{"formula": "TaGeSb", "sg": "P4/nmm, #129", "xc": "HSE06 hybrid DFT", "remark": "doubtful: it includes the strain energy of another functional's geometry", "formation energy [eV/atom]": -0.29}
{"formula": "ordered Cd0.4Zn0.6Te0.1S0.3Se0.6", "sg": "Pm, #6", "xc": "GGA-PBEsol", "formation energy [eV/atom]": -0.60}
{"formula": "ordered Al0.25In0.25Ga0.5P0.75Sb0.25", "sg": "Pm, #6", "xc": "PET-OMat-S (machine-learned potential)", "formation energy [eV/atom]": -0.31}
{"formula": "ordered LiBr0.5I0.5", "sg": "I-42d, #122", "xc": "DFT-LDA", "remark": "doubtful: it includes the strain energy of another functional's geometry", "formation energy [eV/atom]": -1.63}
{"formula": "Sr3ScCrO6", "sg": "R-3c, #167", "xc": "GGA-PBEsol", "remark": "not the ground state", "formation energy [eV/atom]": -2.92}
{"formula": "VCrRuGa", "sg": "F-43m, #216", "xc": "rev-vdW-DF2", "remark": "doubtful: it includes the strain energy of another functional's geometry", "formation energy [eV/atom]": -0.20}
{"formula": "monoclinic WP2", "xc": "HSE06 hybrid DFT", "remark": "doubtful: it includes the strain energy of another functional's geometry", "formation energy [eV/atom]": -0.42}
{"formula": "Ba2ZnIn", "sg": "Fm-3m, #225", "xc": "PET-MAD-S 1.6 (machine-learned potential)", "formation energy [eV/atom]": -0.37}
{"formula": "Ta2Ti", "sg": "P63/mmc, #194", "xc": "vdW-DF2", "remark": "doubtful: it includes the strain energy of another functional's geometry", "formation energy [eV/atom]": 0.17}
{"formula": "ordered W0.5Mo0.5S1.5Te0.5", "sg": "Cm, #8", "xc": "rev-vdW-DF2", "formation energy [eV/atom]": -0.76}
{"formula": "SiC", "sg": "Cm", "xc": "SevenNet-0 (machine-learned potential)", "formation energy [eV/atom]": 0.41, "lab value": "SiC (β, cubic, F-43m): formation enthalpy -65.3 kJ/mol, or -0.338 eV/atom (298 K)"}
{"formula": "AcCuTeO6", "sg": "P312, #149", "xc": "r2SCAN meta-GGA", "formation energy [eV/atom]": -1.82}
{"formula": "MnCo2Ni5", "sg": "Fmm2, #42", "xc": "MACE-MPA-0 (machine-learned potential)", "formation energy [eV/atom]": -0.03}
{"formula": "MoRu3Al2", "sg": "P4/mmm, #123", "xc": "DFT-LDA", "remark": "doubtful: it includes the strain energy of another functional's geometry", "formation energy [eV/atom]": -0.45}
{"formula": "TiRhPtZn", "sg": "I-4m2, #119", "xc": "PET-OMat-S (machine-learned potential)", "formation energy [eV/atom]": -0.80}
{"formula": "Pb3CdSeTe3", "sg": "Amm2", "xc": "GGA-PBEsol", "formation energy [eV/atom]": -0.37}
{"formula": "FeCu2Co2Pt4", "sg": "Cm, #8", "xc": "GAM", "remark": "doubtful: it includes the strain energy of another functional's geometry", "formation energy [eV/atom]": -0.07}
{"formula": "SrLaCa2Au4Ga4", "sg": "C2/m, #12", "xc": "GGA-PBEsol", "formation energy [eV/atom]": -0.70}
{"formula": "Pt4Ag", "sg": "C2/m", "xc": "vdW-DF-cx", "remark": "doubtful: it includes the strain energy of another functional's geometry", "formation energy [eV/atom]": 0.03}
{"formula": "Ba2PbSc4O9", "sg": "R-3m", "xc": "DFT-LDA", "remark": "doubtful: it includes the strain energy of another functional's geometry", "formation energy [eV/atom]": -3.47}
{"formula": "Ir2AuZn3", "sg": "P4/mmm, #123", "xc": "HSE06 hybrid DFT", "remark": "doubtful: it includes the strain energy of another functional's geometry", "formation energy [eV/atom]": -0.27}
{"formula": "Al2GeS", "sg": "I-42d", "xc": "r2SCAN meta-GGA", "formation energy [eV/atom]": -0.51}
{"formula": "Ta2PdS6", "sg": "C2/m, #12", "xc": "optB88-vdW", "remark": "doubtful: it includes the strain energy of another functional's geometry", "formation energy [eV/atom]": -1.02}
{"formula": "Fe4CoNi15", "sg": "P4/mmm", "xc": "DFT-LDA", "remark": "doubtful: it includes the strain energy of another functional's geometry", "formation energy [eV/atom]": -0.01}